Calculated properties

a-SiO₂ (4.1 OH/nm²), reaction O-H* + Ru(EtCp)2 → O-Ru(EtCp)* + EtCpH (Ru(EtCp)2 = bis(ethylcyclopentadienyl)ruthenium) at a full inhibitor layer of butanoic acid (bound by nPrCOOH + OH* → C4H7O2* + H2O; 3.4 per nm²), less one molecule per cell,, 1.45 nm² surface unit cell, gas-phase pressure of 10 Pa by transition-state theory on HSE06-D3(BJ)//r2SCAN+rVV10 (remark: not checked against measurements; an unconfirmed saddle; one patch of a glass that a learned potential made; the separated products may be too high; the slab has a lower form; with estimated vibrations) -> log10 of the net rate per site in s⁻¹, ignoring competing reactions (150 °C) -20.7, log10 of the net rate per site in s⁻¹, ignoring competing reactions (250 °C) -17.4, log10 of the net rate per site in s⁻¹, ignoring competing reactions (350 °C) -15.1
aniline/Mo(110) (clean surface), adsorbed as the whole molecule, 0.89 per square nanometre by r2SCAN+rVV10 -> shortest bond from adsorbate C to surface Mo 2.20 Å, shortest bond from adsorbate N to surface Mo 2.30 Å, largest change in C-C bond length on adsorption 0.076 Å, largest change in C-N bond length on adsorption 0.046 Å, largest change in C-H bond length on adsorption 0.021 Å
amorphous Ga2O3, Ga atom (with a share of the trapped electrons; neighbours O at 1.84, 1.89 and 1.94 Å; nearest metal Ga at 2.46 Å; 1.8 Å from the defect) at an O vacancy holding one H (charge -1; as H on metal; the missing O was bonded to 3 Ga; nearest metals Ga at 1.3 Å, Ga at 1.8 Å, Ga at 2.5 Å, Ga at 3.0 Å and Ga at 3.1 Å) by HSE06 on r2SCAN geometries (remark: such values missed their lab check; a learned potential made the glass; metals trap two of the electrons, and in HSE06 such forms are almost never as stable as charge +1) -> quadrupole coupling C_Q of ⁷¹Ga -33.0 MHz, field-gradient asymmetry η 0.18
gas-phase dissociative ionization e⁻ + GaMe2(dmp) → GaMe(dmp)⁺ + CH3 + 2 e⁻, dmp: 3-dimethylaminopropyl by ωB97M-V//ωB97X-D3(BJ) (remark: not checked against measurements) -> thermochemical threshold energy at 0 K 8.02 eV
a-InGaZnO₄, O atom (bonded to 1 In and 3 Zn; 3.17 Å from the defect) at an O vacancy (charge +2; the missing O was bonded to 2 Ga and 1 Zn; nearest metals Ga at 2.3 Å, Zn at 2.4 Å, Ga at 2.4 Å, Ga at 3.1 Å and In at 3.5 Å) by r2SCAN meta-GGA (remark: such values missed their lab check; a learned potential made the glass; the sign means little, as η is near 1) -> quadrupole coupling C_Q of ¹⁷O 2.70 MHz, field-gradient asymmetry η 0.93
GaN, Wᵢ center, charge +3, spin 1/2, about Cs symmetry, nucleus: Ga with 3 N at 1.94 to 1.95 Å, 1 W at 2.40 Å and 5 Ga at 2.48 to 2.56 Å, part of the defect, 2.4 Å from the atom with the most spin by HSE06 hybrid DFT (remark: the isotropic part lacks core polarization) -> principal ⁶⁹Ga hyperfine value (smallest in size) -499 MHz, principal ⁶⁹Ga hyperfine value (middle in size) -502 MHz, principal ⁶⁹Ga hyperfine value (largest in size) -535 MHz
Ta₃N₅ in No. 63, Mg(Ta) center, 8f Wyckoff site, 6 N neighbours, mean distance 2.09 Å by r2SCAN with HSE06 band edges -> zero phonon line (electron capture at charge +1) 1.35 eV, relaxation energy (electron capture at charge +1) 0.67 eV, mean phonon energy (electron capture at charge +1) 91 meV, classical barrier to nonradiative capture (electron capture at charge +1) 0.18 eV, emission width at 300 K (electron capture at charge +1) 0.60 eV
Si(100)-2×1 with the dangling bond of every dimer atom saturated by one F, etch step F2(g) → F (on a further Si) + F (on the site's neighbour Si and the site's own Sn), with the surface's Si-Sn (the named bond) parted (the first reaction of F2 near the Sn-Si back bond of (*Si)2SnF2; once the site has reacted with 1 F2; Sn in place of the reacting Si atom), A_cell = 1.18 nm² by transition-state theory on r2SCAN+rVV10 (remark: this method missed its lab check on barriers; another bond may react more easily; the saddle may be that of another motion) -> log10 of the rate of crossing the barrier in s⁻¹ (from the gas at 1 Torr, per free site, 250 °C) 4.7, log10 of the rate of crossing the barrier in s⁻¹ (from the gas at 1 Torr, per free site, 600 °C) 4.4
amorphous Ga-Zn-O with Ga:Zn = 1:1, O atom (bonded to 2 Ga and 1 Zn at 1.81 to 1.99 Å), quenched sample no. 2, free of defects by LAK on r2SCAN geometries (remark: such values missed their lab check; a learned potential made the glass) -> quadrupole coupling C_Q of ¹⁷O 5.70 MHz
sapphire (Al₂O₃), Re(Al) center, q = +1, S = 3/2, n_def = 1×10²⁰ cm⁻³, without phonon–carrier scattering, orientational average by PBEsol (partly with r2SCAN force constants) + T-matrix and Boltzmann transport (remark: the same calculation in r2SCAN missed its lab check on dopants that give free carriers; the defect's scattering is probably a little low; leaves out scattering by the defect's spin or reorientation; may not be converged in the phonon mesh) -> lattice thermal conductivity at 300 K (with only the defect's force-constant change) 33.2 W/(m K)
a-HfO₂ (6.7 OH/nm²), butylamine adsorbed, in-plane cell area 1.19 nm² by r2SCAN+rVV10 (remark: one patch of a glass that a learned potential made) -> shortest distance from the molecule's N to the surface's Hf 2.44 Å, net Bader charge of the adsorbed molecule 0.06 e
antipolar o-HfO₂ (Pbca) with 3.12% of cation sites occupied by Gd and 3.12% by Ta, fully relaxed, single Hf₃₀GdTaO₆₄ SQS by DFT (PBEsol) (remark: not checked against measurements; 4f levels left out) -> theoretical band gap (counting any defect levels) 3.78 eV
amorphous 1:3:6 indium-gallium-zinc oxide, O atom (bonded to 1 Ga and 3 Zn; 3.62 Å from the defect) at interstitial H (charge -1; as H on metal; nearest metals Zn at 1.6 Å, Zn at 1.7 Å, Zn at 2.7 Å, Zn at 3.0 Å and Zn at 3.0 Å) by HSE06 on r2SCAN geometries (remark: such values missed their lab check; a learned potential made the glass; usually not the lowest form at this charge) -> quadrupole coupling C_Q of ¹⁷O -3.33 MHz
H-covered Si(001)-2×1, reaction Si2Cl6(g) + H* → SiCl3* + SiHCl3(g) (exchange with a surface group; the two bonds swap partners) at a surface Ge atom next to Si, 2.36 nm² cell by r2SCAN+rVV10 (remark: its k-points omit Γ, so the gap may be too wide) -> highest occupied level of the slab (before the step, relative to vacuum) -5.38 eV, lowest unoccupied level of the slab (before the step, relative to vacuum) -3.39 eV, highest occupied level of the slab (after the step, with any gaseous product gone, relative to vacuum) -5.53 eV
reaction Al(N(CH3)2)(EtCp)* → Al(EtCp)* + N(CH3)2* on Al/Ni-terminated NiAl(110) by optB88-vdW//rev-vdW-DF2 (remark: this method puts whole depositions too far uphill) -> reaction energy (each species adsorbed separately) 0.43 eV
orthorhombic (Pca2_1) Hf₀.₅Zr₀.₅O₂(001) ferroelectric capacitor with Mo(110) electrodes at zero bias, film: ordered alloy of 8 cation planes, electrodes: bcc Mo strained to the film, interfaces: abrupt, single domain, P reference: cubic fluorite, added F at top interface: 1/2 per outermost cation, P direction: toward top interface by PBEsol on r2SCAN+rVV10 geometries (remark: the same calculation in HSE06 missed its lab check) -> electron barrier (interface that the polarization points away from) 1.41 eV, electron barrier (interface that the polarization points toward) 1.50 eV, hole barrier (interface that the polarization points away from) 2.62 eV, hole barrier (interface that the polarization points toward) 2.53 eV